Simulation summary

We ran r2SCAN meta-GGA on the (110) face of Sc$_{5}$PdGa$_{4}$ (P4/mmm, No. 123) (7.0 Å film) and found that its work function is 3.95 eV. We ran r²SCAN+SOC on the (11$\bar{2}$0) face of BaAg$_{2}$ (P6/mmm, No. 191) (12.0 Å film) and found that its work function is 2.93 eV. We ran mBEEF on the (001) face of rock-salt yttrium monosulfide (8.2 Å film) (remark: doubtful) and found that its work function is 2.25 eV. When rhodium at the nickel position (Rh$_{Ni}$) in TiCoNiCu (F$\bar{4}$3m, No. 216) (1 in 8) is calculated with HSE06 hybrid DFT, the substitution energy is -0.99 eV. We ran DFT-LDA on Fe2Co (Fmmm) and found that its density of states within about 0.2 eV of the Fermi level is 0.648 states/eV per atom, its mean Fermi velocity is 4.071 10⁵ m/s, its spin polarisation near the Fermi level is -43.89 % and its largest spin moment on one atom is 2.564 μB. When La$_{2}$SbTe$_{3}$ (P4/nmm, No. 129) is calculated with r2SCAN meta-GGA (remark: doubtful), the density of states within about 0.4 eV of the Fermi level is 0.206 states/eV per atom. We ran AM05 on iron at the molybdenum position (Fe$_{Mo}$) (site 2 of 2) in Mo$_{3}$Ru$_{5}$ (P$\bar{6}$m2, No. 187) (8.33% Fe) and found that its density of states within about 0.4 eV of the Fermi level is 0.959 states/eV per atom. When the (100) surface of Li2MnTeO6 (C2) (7.1 Å film) is calculated with DFT (PBEsol), the electron affinity is 6.04 eV. We ran PET-OMAD-S+D3(BJ) (machine-learned potential) on Li4SrAs2 (R-3m) and found that its shear modulus (Hill average) is 37.56 GPa, its Young's modulus (Hill average) is 87.36 GPa, its elastic constant C11 is 107.0 GPa, its elastic constant C12 is 17.27 GPa, its elastic constant C13 is 11.30 GPa and its elastic constant C33 is 96.01 GPa. When NbSiSb (P4/nmm, No. 129) is calculated with MACE-MPA-0 (machine-learned potential), the elastic constant C44 is 98.74 GPa, the Poisson's ratio (Hill average) is 0.282, the longitudinal speed of sound in a polycrystal is 6.352 km/s, the transverse speed of sound in a polycrystal is 3.503 km/s and the elastic Debye temperature is 437.0 K. When the (010) surface of CdHg2S3 (Cc) (12.4 Å film) is calculated with PBEsol+D3(BJ), the electron affinity is 4.95 eV. When the (110) surface of TaNi2Al3 (P4/mmm) (8.1 Å film) is calculated with HISS+SOC, the calculated band gap is 0.00 eV. When vanadium at the zinc position in ordered Zn$_{0.25}$Cd$_{0.75}$Se (P$\bar{4}$3m, No. 215) (1 in 4) is calculated with r2SCAN meta-GGA, the net spin moment of the cell is 2.928 μB and the largest spin moment on one atom is 2.467 μB. When the neutral hydrogen interstitial (H$_{i}$) in La$_{2}$PdGe$_{2}$ (C2/m, No. 12) (30-atom cell) is calculated with r2SCAN meta-GGA, the density of states within about 0.4 eV of the Fermi level is 0.490 states/eV per atom. We ran HSE06 hybrid DFT on S substituting for Te (next to 4 Cd) in Cd3HgTe4 (Amm2) (1 in 16) (remark: doubtful: it includes the strain energy of another functional's geometry) and found that its substitution energy is -0.15 eV. We ran HSE06 hybrid DFT on the (110) face of Ti$_{2}$FePt (P4/mmm, No. 123) (10.1 Å film) and found that its calculated band gap is 0.00 eV.